Computed values

r2SCAN meta-GGA predicts that indium(I) tetrafluoroborate [Pmn2_1, no. 31] has a field gradient Vzz (In) of -3.43 ×10²¹ V/m², a field gradient's asymmetry (In) of 0.56, a quadrupole coupling size (In) of 64.1 MHz, a highest NQR line (In) of 10.4 MHz, a field gradient Vzz (B) of 0.15 ×10²¹ V/m² and a field gradient's asymmetry (B) of 0.09. r2SCAN+rVV10 gives C10H4F2O2S [Pnma, no. 62] a field gradient Vzz (O) of 17.2 ×10²¹ V/m², a field gradient's asymmetry (O) of 0.76, a quadrupole coupling size (O) of 10.7 MHz, a highest NQR line (O) of 2.93 MHz, a field gradient Vzz (S) of 17.3 ×10²¹ V/m² and a field gradient's asymmetry (S) of 0.69. r2SCAN meta-GGA gives Zr3Te [P4/mmm, no. 123] a field gradient Vzz (Te) of 12.3 ×10²¹ V/m² and a field gradient's asymmetry (Te) of 0.00. r2SCAN meta-GGA gives Ce2CuSbS5 [Ima2] a field gradient Vzz (Cu) of -4.29 ×10²¹ V/m², a field gradient's asymmetry (Cu) of 0.06, a quadrupole coupling size (Cu) of 22.8 MHz, a highest NQR line (Cu) of 11.4 MHz, a field gradient Vzz (Sb) of -23.1 ×10²¹ V/m² and a field gradient's asymmetry (Sb) of 0.20.